## (010)-oriented monoclinic Ta2YO5N surface (Pc, No. 7)
DFT-r2SCAN results
surface energy γ: 1.8 J m-2

## monoclinic V2Ti3O6 (C2/m, No. 12), wavelength: 633, thickness: 10
DFT-r2SCAN results
optical reflectance for 633 nm light: 45 %
Q_LSP (−ε′/ε″) at 633 nm: 0.00
L*: 71
CIE a*: 0.00
b* (yellowness/blueness): 7
chroma √(a*² + b*²): 7